Task: estimate the DFT-r2SCAN result for zinc-blende MnTe.
Answer: structural energy difference, rocksalt (RS) minus this structure 71 meV/atom